DFT results

single Sb adatom at a type-A step edge (square microfacet) of Os(0001); transition-state theory on RPBE with r2SCAN+rVV10's prefactor (remark: the same calculation in r2SCAN+rVV10 missed its lab check on barriers; only a scale, as the barrier is under 3 kT); hop frequency per pathway for crossing the descending step at 250 °C 8.8e+10 s⁻¹; hop frequency per pathway for crossing the descending step at 400 °C 1.7e+11 s⁻¹
NH$_2$- and NH-covered beta-phase Si$_3$N$_4$(0001) (6.0 and 6.0 per nm², respectively), C atom (in C8H8O2Ru; bonded to H, 2 C and Ru; C-C 1.43 to 1.51 Å, C-Ru 2.23 Å; one of 2 alike) of the adsorbed product of the step Ru(chd)(CO)3 → Ru(chd)(CO)2* + CO (chd = 1,3-cyclohexadiene), at a coverage of 0.67/nm²; r2SCAN ΔSCF on r2SCAN+rVV10 geometries (remark: not checked against measurements; the product may have lower forms); core-level C 1s binding-energy shift (relative to C bonded to H, 2 C and Ru in gaseous Ru(chd)(CO)3, C-C 1.43 to 1.51 Å, C-Ru 2.22 Å) -2.16 eV; initial-state part of the C 1s shift (relative to C bonded to H, 2 C and Ru in gaseous Ru(chd)(CO)3, C-C 1.43 to 1.51 Å, C-Ru 2.22 Å) -1.33 eV; final-state (screening) part of the C 1s shift (relative to C bonded to H, 2 C and Ru in gaseous Ru(chd)(CO)3, C-C 1.43 to 1.51 Å, C-Ru 2.22 Å) -0.83 eV
bare tetragonal SrTiO3(001), SrO-ended, ordered monolayer of the thiol C8H18S (R-SH → RS* + H*, R = octyl, H* on a surface anion), 4.95 molecules per nm², 3 per cell; optB88-vdW on rev-vdW-DF2 geometries (remark: not checked against measurements; protons moved, so the layer isn't quite the equation's product); reaction energy per molecule relative to the uncoated surface and gas-phase molecules (negative = favorable) -2.05 eV
a Si vacancy near the interface of SiO2 on the polar faces of 4H-SiC (model 4), 1.3 Å into the 4H-SiC from interface 2, the C face, (000-1), of 4H-SiC against SiO2, at a site bonded to 4 C; HSE06 (remark: one site in one model; the defect moves or rebonds away from this site; includes a wider rearrangement of the stack; its rebonding leaves an atom further out short of a bond; this method missed its lab check); U_eff = E(q+1) + E(q−1) − 2E(q) at q = -1 1.14 eV
SiH$_2$I$_2$ adsorbate on the CoSi(100) slab with mixed Co–Si termination and a pre-existing adlayer of 3.4 CO units per nm², simulation cell of 1.17 nm² in the surface plane; RPBE//rev-vdW-DF2 (remark: the same calculation in rev-vdW-DF2 missed its lab check on clean surfaces; an adsorbed state may be short-lived); adsorption energy (negative values indicate binding) -1.10 eV
perovskite BaZrO$_3$ doped with La and K on the Ba site (1 and 1 per 8 formula units, respectively), space group P$\bar{4}$m2, lowest-energy configuration sampled, fully relaxed at zero pressure; HSE06 on r2SCAN+rVV10 geometries (remark: not checked against measurements); calculated band gap E$_g$ 4.90 eV
rutile SnO$_2$ (P4$_2$/mnm, No. 136), Cl replacing O ($\mathrm{Cl_{O}}$), +1 charge state, 1 × 10²⁰ defects per cm³, excluding scattering by free carriers, isotropic average; PBEsol (partly with r2SCAN force constants) + T-matrix and Boltzmann transport (remark: the same calculation in r2SCAN missed its lab check on dopants that give free carriers; the defect's scattering is probably a little low); phonon thermal conductivity at 200 K 47.3 W/(m·K); phonon thermal conductivity at 400 K 23.2 W/(m·K); phonon thermal conductivity at 600 K 15.3 W/(m·K)
OH⁻-induced splitting of SiF$_3$-Ge(GeH$_3$)$_3$ (SiGe model cluster) at its Si–Ge bond under aqueous conditions, 3 additional explicit water molecules, 1 M etchant, associative mechanism; ωB97M-V/SMD//B3LYP-D4 (remark: this method missed its lab check); electronic energy of the fourth intermediate relative to the separated reactants (with the bond broken and a new group on the center) -139.3 kJ/mol; hydrogen-transfer TS5 electronic energy relative to separated reactants -123.0 kJ/mol; relative electronic energy of the product complex (separated reactants set to zero) -227.9 kJ/mol
Al(CH$_3$)$_2$Br* → Al(CH$_3$)$_2$* + Br* on the Al-terminated D0₂₃ ZrAl$_3$(110) surface; r2SCAN+rVV10//rev-vdW-DF2 (remark: this method puts whole depositions too far uphill); ΔE of reaction with adsorbates at infinite separation -0.02 eV
zinc-blende GaAs (F$\bar{4}$3m, No. 216), Si-vacancy pair ($\mathrm{Si_{As}}$–$\mathrm{Vac_{As}}$), spin-1/2 center with charge -1 and roughly C1 symmetry; HSE06 (remark: this charge is never the stable one); spin population summed over all As atoms 0.33 electrons; spin population summed over all Ga atoms 0.67 electrons; spin population summed over all Si atoms 0.00 electrons
orthorhombic Ni$_2$Si (Pnma, No. 62), Nb replacing Ni ($\mathrm{Nb_{Ni}}$), most favorable crystallographically distinct site, rich conditions limited only by the pure elements or spontaneous vacancies, no other intermetallics or compounds included; optB86b-vdW on r2SCAN geometries (remark: not checked against measurements); solution energy of Nb under Ni-rich conditions, relative to bulk Nb 0.90 eV; solution energy of Nb under Si-rich conditions, relative to bulk Nb 0.09 eV
buckled-dimer Si$_{0.5}$Ge$_{0.5}$(100)p(2×2) surface without adsorbates, C atom (in C2H5Zn; bonded to 3 H and C) of reacted ZnEt2 (split into C2H5Zn (on Ge) and C2H5 (on Si)), at a coverage of 0.82/nm²; PBEsol ΔSCF on r2SCAN+rVV10 geometries (remark: its lab check passed, but had no case like this; one random arrangement of the alloy; other products may be lower); C 1s BE (vs. E$_{vac}$ of the adsorbate-free surface, one-point calibration to experiment) 289.40 eV
a free-standing (110) film of 6 cation layers cut from rutile (P42/mnm) TiO2, 2×1 cell, bare, doped with 1 Ge for Ti per 38 Å² cell, dopants in the outermost cation layer; LDA on r2SCAN+rVV10 geometries (remark: not checked against measurements); solution energy (taking up rutile GeO2 and giving off rutile TiO2) 0.280 eV per Ge; ΔE$_{vac}$(doped) − ΔE$_{vac}$(undoped) with ΔE$_{vac}$ taken as dopant-side face minus far face 0.02 eV
pristine TiN(100), C atom (in C4H10AlO; bonded to H, O and 2 C) of the adsorbed product of the step AlMe2(OiPr) → AlMe(OiPr)* + Me*, at a coverage of 0.86/nm²; RPBE ΔSCF on r2SCAN+rVV10 geometries (remark: not checked against measurements; the program warned about the relaxation's electronic state; the product may have lower forms; the hole is probably overscreened in this small cell); core-level C 1s binding-energy shift (relative to C bonded to H, O and 2 C in gaseous AlMe2(OiPr), after adding the adsorbate-free surface's work function) -1.70 eV
Si$_3$N$_4$/Al$_{0.25}$Ga$_{0.75}$N system (polar Al$_{0.25}$Ga$_{0.75}$N orientations), N atom (bonded to 2 Si at 1.60 to 1.64 Å with an angle of 131°; 1.8 Å from the defect's centre; 3.7 Å into the amorphous Si3N4 from the interface at the N face (000-1) of Al0.25Ga0.75N) at an N vacancy (charge -1; 2.3 Å into the amorphous Si3N4 from the interface at the N face (000-1) of Al0.25Ga0.75N) in a stack; PBEsol ΔSCF on HSE06 geometries (remark: atoms' shifts narrowly missed their lab check; one small model of the interface; includes a wider rearrangement of the stack; a bond of the stack has broken; a lower structure may be missing); N 1s binding energy shift with respect to the same atom without the defect -1.29 eV; initial-state contribution to the N 1s core-level shift relative to the same atom without the defect -1.30 eV; N 1s ΔBE, final-state part (with defect minus without, same atom) 0.01 eV
H–N bond cleavage in adsorbed NH, leaving H* and N*, on RuAl(110) with mixed Al/Ru termination; RPBE//rev-vdW-DF2 (remark: not checked against measurements); ΔE of reaction with adsorbates at infinite separation -0.17 eV
W(CO)6 adsorbed on bare AlN(10-10), coverage 1.08 per nm², intact; r2SCAN+rVV10 (remark: not checked against measurements; at best metastable, as a reacted form is lower in r2SCAN+rVV10; a bond of the surface opens); E$_{ads}$ (negative for stable adsorption) -4.02 eV
a-In-Ga-O (cation ratio In:Ga = 2:1), In atom (with a share of the trapped electrons; neighbours O at 2.17, 2.17, 2.24, 2.27 and 2.33 Å; H at 2.38 Å; nearest metal In at 3.09 Å; 1.96 Å from the defect) at an O vacancy holding one H (charge -1; as H on metal; the missing O was bonded to 2 In and 2 Ga; nearest metals In at 1.6 Å, In at 2.0 Å, Ga at 2.2 Å, Ga at 3.0 Å and Ga at 3.3 Å); LAK ΔSCF on r2SCAN geometries (remark: not checked against measurements; a learned potential made the glass; it may ionize in a larger cell; metals trap two of the electrons, and in HSE06 such forms are almost never as stable as charge +1; includes a lasting rearrangement of the glass; without the cell's charged background, about 0.2 eV higher per unit of positive charge); In 3d core-level binding energy shift relative to the In average in the defect-free film -0.49 eV
zinc-blende BP (F$\bar{4}$3m, No. 216), Ge replacing P ($\mathrm{Ge_{P}}$), net charge -1 e; HSE06 (partly with r2SCAN force constants) + T-matrix (remark: not checked against measurements); lowest resonance frequency of phonon scattering from scattering phase shifts, sharp and broad resonances alike 6.0 THz
amorphous InGaZnO_x (In/Ga/Zn molar ratio 3/2/1), O atom (bonded to 1 In and 2 Ga; 3.01 Å from the defect) at an O vacancy (charge 0; the missing O was bonded to 1 In, 2 Ga and 1 Zn; nearest metals In at 1.6 Å, Ga at 1.6 Å, Ga at 2.7 Å, Zn at 3.1 Å and Ga at 3.2 Å); r2SCAN (remark: not checked against measurements; a learned potential made the glass; the structure isn't a minimum in HSE06; with the core hole its sign may differ); ΔE$_B$(O 1s, initial state) with respect to the pristine-film O average 0.28 eV; initial-state chemical shift of the O 1s XPS binding energy from the same atom's defect-free value -0.02 eV
bare (010) β-Ga$_2$O$_3$, C atom (bonded to 3 F and C; C-F 1.33 to 1.35 Å, C-C 1.55 Å) of intact adsorbed hexafluoroacetylacetone (enol), at a coverage of 0.73/nm²; r2SCAN+rVV10 (remark: the surface is metastable, as it has a lower form; at best metastable, as a reacted form is lower; a bond of the surface opens); height along the surface normal, measured from the adsorbate-free slab's topmost heavy atom 2.5 Å
wurtzite GaN (P6$_3$mc, No. 186), Mo interstitial defect ($\mathrm{Mo_{i}}$), charge +1, spin 1/2, about C3v symmetry, nucleus: Ga with 4 N at 1.92 to 2.00 Å and 1 Mo at 2.69 Å, 2.69 Å from the atom with the most spin, mean of 3 alike; DD-PBE0 on HSE06 geometries (remark: the isotropic part lacks core polarization); ⁶⁹Ga isotropic hyperfine coupling 0.73 MHz; anisotropic part (A∥ − a$_{iso}$)/2 of the ⁶⁹Ga hyperfine interaction -0.72 MHz
($\bar{1}$11) face of β-ZrF$_4$, reaction Zr(OCH3)2* + F* + Si(CH3)3(OCH3)(g) → Zr(OCH3)3* + SiF(CH3)3(g) at a top Zr atom (originally bonded to 6 F), lateral cell area of 1.80 nm²; rev-vdW-DF2//r2SCAN+rVV10 (remark: not checked against measurements; a state may be metastable); reaction energy of ligand uptake -0.11 eV
α-cristobalite SiO2(101) with 4.9 NH2 per nm², etch step (*O)Si(OH)3 + H2O(g) → *OH + Si(OH)4(g) (H2O breaking the last Si-O back bond; once the site has reacted with 2 H2O), 1.63 nm² cell; HSE06-D3(BJ)//r2SCAN+rVV10 with a ωB97M-V cluster correction (remark: r2SCAN+rVV10 missed its lab check on barriers; a lower path may exist; the surface is metastable, as it has a lower form); activation energy E$_a$ with respect to the adsorbed reactant state 1.79 eV; transition-state energy minus the sum of the isolated reactant energies 1.15 eV; backward barrier from the surface-bound products 1.76 eV